According to LAK on r²SCAN geometries, an O atom (bonded to 1 In and 1 Ga; 3.37 Å from the defect) at interstitial H (charge -1; as H on metal; nearest metals Zn at 1.7 Å, Zn at 1.7 Å, Ga at 2.8 Å, Zn at 3.4 Å and Ga at 3.5 Å) in amorphous InGaZnO4 (remark: such values missed their lab check; a learned potential made the glass; usually not the lowest form at this charge; includes a lasting rearrangement of the glass) has a C_Q (e²qQ/h) of ¹⁷O of -5.25 MHz.
According to HSE06 on r²SCAN geometries, an O atom (bonded to 1 In and 2 Ga at 1.83 to 2.29 Å) in a-In–Ga–Zn–O with cation ratio In:Ga:Zn = 1:2:1 (sample 3, generated by quenching, no defect introduced) (remark: such values missed their lab check; a learned potential made the glass) has a C_Q (e²qQ/h) of ¹⁷O of 5.20 MHz.
At the LAK on r²SCAN geometries level, an O atom (bonded to 1 In and 3 Zn; 3.86 Å from the defect) at interstitial H (charge +1; as a hydroxyl; nearest metals Zn at 2.5 Å, Zn at 2.5 Å, Zn at 2.5 Å, Zn at 2.6 Å and Zn at 2.7 Å) in amorphous InZnO_x (In/Zn = 1/3) (remark: such values missed their lab check; a learned potential made the glass) shows a C_Q (e²qQ/h) of ¹⁷O of -1.53 MHz.
According to r2SCAN, an O atom (bonded to 2 In and 2 Zn at 1.93 to 2.24 Å) in a-In–Ga–Zn–O with cation ratio In:Ga:Zn = 4:2:3 (sample 1, generated by quenching, no defect introduced) (remark: such values missed their lab check; a learned potential made the glass) has a C_Q (e²qQ/h) of ¹⁷O of -2.02 MHz and an asymmetry η_Q of the quadrupole coupling tensor of 0.59.
At the HSE06 on r²SCAN geometries level, an O atom (bonded to 3 Ga; 3.81 Å from the defect) (the higher in coupling of 2 such) at an O vacancy holding two H (charge 0; as two H on metals; the missing O was bonded to 4 Ga; nearest metals Ga at 1.6 Å, Ga at 2.1 Å, Ga at 2.3 Å, Ga at 2.3 Å and Ga at 3.2 Å) in amorphous InGaO_x (In/Ga = 1/2) (remark: such values missed their lab check; a learned potential made the glass) shows a C_Q (e²qQ/h) of ¹⁷O of 5.90 MHz.
At the r2SCAN level, an O atom (bonded to 2 In and 1 Ga; 2.72 Å from the defect) at an O vacancy (charge 0; the missing O was bonded to 2 In and 1 Ga; nearest metals Ga at 1.5 Å, In at 1.7 Å, In at 2.7 Å, Ga at 3.1 Å and Ga at 3.2 Å) in amorphous In-Ga oxide (In:Ga = 1:1) (remark: such values missed their lab check; a learned potential made the glass; the sign means little, as η is near 1) shows a C_Q (e²qQ/h) of ¹⁷O of -4.97 MHz and an asymmetry η_Q of the quadrupole coupling tensor of 0.95.
At the r2SCAN level, an O atom (bonded to 4 In; 2.82 Å from the defect) at interstitial H (charge -1; as H on metal; nearest metals In at 1.8 Å, In at 1.9 Å, In at 3.2 Å, In at 3.3 Å and In at 3.4 Å) in In₂O₃ in the amorphous state (remark: such values missed their lab check; a learned potential made the glass; usually not the lowest form at this charge; includes a lasting rearrangement of the glass) shows a C_Q (e²qQ/h) of ¹⁷O of 3.78 MHz and an asymmetry η_Q of the quadrupole coupling tensor of 0.55.
At the LAK on r²SCAN geometries level, an O atom (bonded to 2 In, 1 Ga and 1 Zn; 2.83 Å from the defect) at an O vacancy (charge 0; the missing O was bonded to 1 In, 1 Ga and 1 Zn; nearest metals Ga at 1.4 Å, In at 1.8 Å, Zn at 2.4 Å, Zn at 3.2 Å and Zn at 3.3 Å) in a-In–Ga–Zn–O with cation ratio In:Ga:Zn = 1:1:2 (remark: such values missed their lab check; a learned potential made the glass) shows a C_Q (e²qQ/h) of ¹⁷O of 1.23 MHz.